First-principles data

1. cesium copper cadmium chloride (Cs2CuCdCl6) (I4/mmm): r2SCAN+rVV10 shifted to the HSE06 gap refractive index at 589 nm (across c) 2.09, refractive index at 589 nm (along c) 1.88
2. manganese iridium sulfide (Mn2IrS6) (P-1): r2SCAN+rVV10 shifted to the HSE06 gap refractive index at 589 nm (at 25° from c) 3.41, refractive index at 589 nm (at 33° from b) 4.07, refractive index at 589 nm (perpendicular to the bc plane) 4.51
3. TeO2 (Fdd2): r2SCAN shifted to the HSE06 gap refractive index at 589 nm (along a) 2.18, refractive index at 589 nm (along b) 2.29, refractive index at 589 nm (along c) 1.94; vs experiment: TeO2 (P41212): refractive index 2.26 (in the basal plane), refractive index 2.412 (single crystal, at 633 nm, along c)
4. lead tin tungsten oxide (Pb4Sn3WO13) (R3m): r2SCAN shifted to the HSE06 gap refractive index at 589 nm (across c) 2.47, refractive index at 589 nm (along c) 2.38
5. lithium scandium uranium selenide (Li3Sc2USe6) (C2/m): r2SCAN shifted to the HSE06 gap refractive index at 589 nm (at 20° from b) 2.01, refractive index at 589 nm (at 20° from a) 2.12, refractive index at 589 nm (perpendicular to the ab plane) 2.56
6. MgIn2SnO6 (R3): r2SCAN shifted to the HSE06 gap refractive index at 589 nm (across c) 1.99, refractive index at 589 nm (along c) 1.95
7. KFeSeS (C2): r2SCAN+rVV10 shifted to the HSE06 gap refractive index at 589 nm (along b) 2.54, refractive index at 589 nm (at 37° from a) 2.66, refractive index at 589 nm (at 14° from c) 2.94
8. sodium lithium gold oxide (NaLi4AuO4) (C2/m): r2SCAN shifted to the HSE06 gap refractive index at 589 nm (at 40° from a) 1.71, refractive index at 589 nm (at 50° from c) 2.07, refractive index at 589 nm (along b) 2.11
9. YAl2CmO6 (Imm2): r2SCAN shifted to the HSE06 gap refractive index at 589 nm (along a) 2.01, refractive index at 589 nm (along b) 1.99, refractive index at 589 nm (along c) 2.03
10. rubidium indium bromide (RbInBr6) (P1): r2SCAN+rVV10 shifted to the HSE06 gap refractive index at 589 nm (at 38° from c) 1.78, refractive index at 589 nm (at 37° from b) 1.82, refractive index at 589 nm (at 42° from a) 2.67
11. strontium manganese tin oxide (Sr2MnSnO6) (P4/mmm): r2SCAN+U shifted to the HSE06 gap refractive index at 589 nm (across c) 2.74, refractive index at 589 nm (along c) 2.30
12. C6H8Cl2O4Pb2 (P21/c): r2SCAN shifted to the HSE06 gap + SOC refractive index at 589 nm (perpendicular to the bc plane) 1.94, refractive index at 589 nm (along b) 1.96, refractive index at 589 nm (along c) 2.13
13. sodium lithium copper fluoride (NaLi2CuF6) (R3): r2SCAN shifted to the HSE06 gap refractive index at 589 nm (across c) 1.57, refractive index at 589 nm (along c) 1.56
14. aluminum selenide (Al2Se3) (Cc): r2SCAN shifted to the HSE06 gap refractive index at 589 nm (at 20° from a) 2.44, refractive index at 589 nm (along b) 2.46, refractive index at 589 nm (at 51° from c) 2.48
15. cesium thallium selenide (Cs2Tl2Se3) (C2/m): r2SCAN+rVV10 shifted to the HSE06 gap refractive index at 589 nm (at 59° from a) 0.24, refractive index at 589 nm (at 25° from c) 2.55, refractive index at 589 nm (along b) 3.32
16. rubidium hafnium bromide (RbHf2Br9) (P2/c): r2SCAN+rVV10 shifted to the HSE06 gap refractive index at 589 nm (along b) 2.02, refractive index at 589 nm (at 45° from a) 2.03, refractive index at 589 nm (at 23° from c) 2.04
17. C4H12ClP (P63mc): r2SCAN+rVV10 shifted to the HSE06 gap refractive index at 589 nm (across c) 1.59, refractive index at 589 nm (along c) 1.58
18. cesium thallium iron bromide (CsTlFe2Br8) (P-1): r2SCAN+U+rVV10 shifted to the HSE06 gap refractive index at 589 nm (at 42° from a) 1.96, refractive index at 589 nm (at 48° from b) 2.00, refractive index at 589 nm (at 31° from c) 2.04
19. K2SbF5 (Cmcm): r2SCAN shifted to the HSE06 gap refractive index at 589 nm (along a) 1.59, refractive index at 589 nm (along b) 1.52, refractive index at 589 nm (along c) 1.59
20. thulium telluride (Tm2Te3) (Fddd): r2SCAN+rVV10 shifted to the HSE06 gap refractive index at 589 nm (along a) 3.62, refractive index at 589 nm (along b) 3.55, refractive index at 589 nm (along c) 3.57
21. C13H9NO2 (P21): r2SCAN+rVV10 shifted to the HSE06 gap refractive index at 589 nm (along b) 1.68, refractive index at 589 nm (at 13° from a) 1.95, refractive index at 589 nm (at 12° from c) 2.42
22. K2LiNpS4 (P2/m): r2SCAN shifted to the HSE06 gap refractive index at 589 nm (at 52° from c) 2.32, refractive index at 589 nm (at 35° from a) 3.15, refractive index at 589 nm (along b) 4.27
23. francium osmium fluoride (FrOsF6) (R-3): r2SCAN shifted to the HSE06 gap refractive index at 589 nm (across c) 1.60, refractive index at 589 nm (along c) 1.61
24. K4AuBrCl2 (P2/m): r2SCAN+rVV10 shifted to the HSE06 gap refractive index at 589 nm (nearly perpendicular to the ab plane) 1.80, refractive index at 589 nm (at 8° from a) 1.80, refractive index at 589 nm (along b) 1.84